Computed values

4H-SiC in P63mc, S on C's site next to interstitial F, 4H polytype, charge -1, on the C site with 4 Si at 1.88 to 1.90 Å, atom: Si with 3 C at 1.85 to 1.86 Å, 1 S at 2.30 Å and 3 Si at 2.53 to 2.55 Å, 2.3 Å from the defect by HSE06 ΔSCF on r²SCAN geometries (remark: such values missed their lab check; the frozen core may make Si's shifts 10 to 20% too large) → silicon 2p core-electron binding energy minus its value at the same site in the defect-free lattice -1.27 eV, Si 2p core-level shift with respect to the site-averaged pristine bulk value -1.29 eV
hafnon (HfSiO4), V_O-V_O associate, charge -2, atom: Si with 3 O at 1.71 to 1.73 Å, 1.3 Å from the defect by PBEsol ΔSCF on r²SCAN geometries (remark: such values missed their lab check; the frozen core may make Si's shifts 10 to 20% too large) → change in silicon 2p binding energy from its perfect-crystal value -1.99 eV
HfO2/Si(001) interface, Si atom (bonded to 1 O at 1.67 Å and 2 Si at 2.38 Å; 2.1 Å from the defect's centre; 1.9 Å into the Si from the interface) at a Si vacancy (charge 0; 0.4 Å into the Si from the interface) in a stack by HSE06 ΔSCF (remark: atoms' shifts narrowly missed their lab check; one small model of the interface; the frozen core made Si's shifts 12% too large in test molecules) → Si 2p core-level shift relative to the same atom in the defect-free structure 1.27 eV
SiO2-on-Si(001) system compressed by 1.5% along both in-plane axes, Si atom (bonded to 4 Si at 2.35 to 2.56 Å; 3.5 Å from the defect's centre; 7.6 Å into the Si from the interface) at a Si vacancy (charge 0; 7.7 Å into the Si from the interface) in a stack by HSE06 ΔSCF (remark: atoms' shifts narrowly missed their lab check; one small model of the interface; the frozen core made Si's shifts 12% too large in test molecules) → Si 2p binding energy shift with respect to the average in the interior of defect-free silicon 0.21 eV
SiO2 on 4H-SiC(1-100), Si atom (bonded to 2 O at 1.63 to 1.69 Å and 1 C at 2.15 Å; 2.6 Å from the defect's centre; 1.5 Å into the amorphous SiO2 from the interface) at interstitial C (charge 0; 0.9 Å into the 4H-SiC from the interface) in a stack by HSE06 ΔSCF (remark: atoms' shifts narrowly missed their lab check; one small model of the interface; includes a wider rearrangement of the stack; atoms move off their sites; the frozen core made Si's shifts 12% too large in test molecules) → Si 2p core-level shift relative to the same atom in the defect-free structure -0.65 eV
Ru(0001)/a-SiO2/Ru(0001) MIM structure with 1.1 added oxygen atoms per nm², Si atom (bonded to 3 O at 1.63 to 1.68 Å and 1 N at 1.65 Å; bonded to the added N; 4.6 Å into the amorphous SiO2 from the electrode's outer plane) at N on O's site (4.4 Å into the amorphous SiO2 from the electrode's outer plane) in a stack by LAK ΔSCF on r²SCAN geometries (remark: atoms' shifts narrowly missed their lab check; one small model of the interface; the shift's zero is unsure by a few tenths of an eV; the frozen core made Si's shifts 12% too large in test molecules) → shift in the silicon 2p core-electron binding energy from its mean between 3 and 5.5 Å from the metal in defect-free amorphous SiO2 -2.74 eV
SiO2 on strained Si0.75Ge0.25(110) lattice-matched in plane to Si, Si atom (bonded to 3 Si at 2.33 to 2.35 Å; 0.0 Å from the defect's centre; 0.5 Å into the Si0.75Ge0.25 from the interface) at a Si dangling bond (backed by three Si, a centre of the Pb family) (charge -1; 0.5 Å into the Si0.75Ge0.25 from the interface) in a stack by r²SCAN ΔSCF on HSE06 geometries (remark: atoms' shifts narrowly missed their lab check; one small model of the interface; the frozen core made Si's shifts 12% too large in test molecules) → Si 2p core-level shift relative to the same atom in the defect-free structure -1.51 eV
commensurately grown Si0.75Ge0.25 on the (001) surface of silicon, Si atom (bonded to 3 Si at 2.35 to 2.49 Å; 2.1 Å from the defect's centre; 7.5 Å into the Si0.75Ge0.25 from the other interface) at a Si vacancy (charge 0; 7.6 Å into the Si0.75Ge0.25 from the interface) in a stack by HSE06 ΔSCF (remark: atoms' shifts narrowly missed their lab check; one small model of the interface; the frozen core made Si's shifts 12% too large in test molecules) → Si 2p XPS chemical shift relative to the average binding energy inside defect-free Si0.75Ge0.25 -0.03 eV
HfO2/SiO2 dielectric stack on the (001) surface of Si0.75Ge0.25 constrained in plane to the Si lattice constant, Si atom (bonded to 1 O at 1.64 Å, 1 P at 2.33 Å and 2 Si at 2.33 to 2.35 Å; bonded to the added P; 0.7 Å into the Si0.75Ge0.25 from the Si0.75Ge0.25/SiO2 interface at the channel's lower face) at a Si dangling bond (backed by two Ge and one Si) with P in place of the Si (charge 0; 0.5 Å into the Si0.75Ge0.25 from the Si0.75Ge0.25/SiO2 interface at the channel's lower face) in a stack by r²SCAN ΔSCF on HSE06 geometries (remark: atoms' shifts narrowly missed their lab check; one small model of the interface; the alloy is an ordered stand-in; the frozen core made Si's shifts 12% too large in test molecules) → Si 2p XPS chemical shift relative to the average binding energy inside defect-free Si0.75Ge0.25 1.10 eV
Si4O5N2/Si(001) interface, Si atom (bonded to 4 Si at 2.36 to 2.39 Å; 2.7 Å from the defect's centre; 4.8 Å into the Si from the interface) at interstitial H (charge -1; 7.4 Å into the Si from the interface) in a stack by r²SCAN ΔSCF on HSE06 geometries (remark: atoms' shifts narrowly missed their lab check; one small model of the interface; the frozen core made Si's shifts 12% too large in test molecules) → Si 2p binding energy shift with respect to the average in the interior of defect-free silicon -0.47 eV
SiO2 on Si3N4, Si atom (bonded to 4 N at 1.71 to 1.84 Å; 3.1 Å from the defect's centre; 6.9 Å into the amorphous Si3N4 from the other interface) at an N vacancy (charge -2; spin moment 1 μB; 4.6 Å into the amorphous Si3N4 from the interface) in a stack by r²SCAN ΔSCF on HSE06 geometries (remark: atoms' shifts narrowly missed their lab check; one small model of the interface; the mean of any spin-split line; atoms move off their sites; the frozen core made Si's shifts 12% too large in test molecules) → Si 2p core-level shift relative to the same atom in the defect-free structure -1.31 eV
β-Si3N4, Ir_i, charge -3, atom: Si with 4 N at 1.80 to 1.83 Å and 1 Ir at 2.33 Å, 2.3 Å from the defect by r²SCAN ΔSCF (remark: such values missed their lab check; the frozen core may make Si's shifts 10 to 20% too large) → change in silicon 2p binding energy from its perfect-crystal value -2.56 eV, Si 2p BE shift due to initial-state effects, relative to the perfect lattice -2.12 eV, final-state term of the Si 2p CLS (referenced to the defect-free bulk) -0.44 eV
HfO2 on SiO2/Si(001), Si atom (bonded to 3 O at 1.66 to 1.67 Å and 1 Hf at 3.08 Å; 1.4 Å from the defect's centre; 2.6 Å into the amorphous SiO2 from the Si/SiO2 interface at the channel's lower face) at an O vacancy (charge 0; 2.6 Å into the amorphous SiO2 from the SiO2/HfO2 interface nearest the channel's lower face) in a stack by HSE06 ΔSCF (remark: atoms' shifts narrowly missed their lab check; one small model of the interface; the frozen core made Si's shifts 12% too large in test molecules; includes this model's interface dipole) → Si 2p binding energy shift with respect to the average in the interior of defect-free silicon 1.39 eV
commensurately grown Si0.5Ge0.5 on the (001) surface of silicon, Si atom (bonded to 2 Si at 2.38 Å and 1 Ge at 2.56 Å; 2.0 Å from the defect's centre; 0.7 Å into the Si from the interface) at a Si vacancy (charge -1; spin moment 1 μB; 0.7 Å into the Si0.5Ge0.5 from the interface) in a stack by PBEsol ΔSCF on HSE06 geometries (remark: atoms' shifts narrowly missed their lab check; one small model of the interface; the mean of any spin-split line; includes a move of the unpaired electrons, which photoemission may not show; the frozen core made Si's shifts 12% too large in test molecules; includes this model's interface dipole) → Si 2p XPS chemical shift relative to the average binding energy inside defect-free Si0.5Ge0.5 -0.11 eV
SiO2 on strained Si0.5Ge0.5(001) lattice-matched in plane to Si, Si atom (bonded to 1 H at 1.46 Å and 3 O at 1.63 to 1.65 Å; bonded to the added H; 2.0 Å into the amorphous SiO2 from the interface) at interstitial H (charge -1; 2.0 Å into the amorphous SiO2 from the interface) in a stack by r²SCAN ΔSCF on HSE06 geometries (remark: atoms' shifts narrowly missed their lab check; one small model of the interface; the alloy is an ordered stand-in; the frozen core made Si's shifts 12% too large in test molecules; includes this model's interface dipole) → Si 2p XPS chemical shift relative to the average binding energy inside defect-free Si0.5Ge0.5 2.75 eV
amorphous ZrO2 on an amorphous SiO2 substrate, Si atom (bonded to 3 O at 1.61 to 1.65 Å and 1 Si at 2.58 Å; 1.4 Å from the defect's centre; 3.4 Å into the amorphous SiO2 from the interface) at an O vacancy (charge 0; 3.1 Å into the amorphous SiO2 from the interface) in a stack by PBEsol ΔSCF on HSE06 geometries (remark: atoms' shifts narrowly missed their lab check; one small model of the interface; the frozen core made Si's shifts 12% too large in test molecules) → Si 2p core-level shift relative to the same atom in the defect-free structure -0.57 eV, Si 2p chemical shift due to initial-state effects, relative to the same atom in the defect-free system 0.04 eV, final-state component of the Si 2p CLS vs. the same atom in the defect-free cell -0.61 eV
Si3N4 on polar GaN surfaces, Si atom (bonded to 4 N at 1.77 to 1.91 Å; 3.5 Å from the defect's centre; 1.4 Å into the amorphous Si3N4 from the interface at the N face (000-1) of GaN) at interstitial H (charge +1; 0.2 Å into the amorphous Si3N4 from the interface at the N face (000-1) of GaN) in a stack by HSE06 ΔSCF (remark: atoms' shifts narrowly missed their lab check; one small model of the interface; the frozen core made Si's shifts 12% too large in test molecules) → Si 2p core-level shift relative to the same atom in the defect-free structure 0.32 eV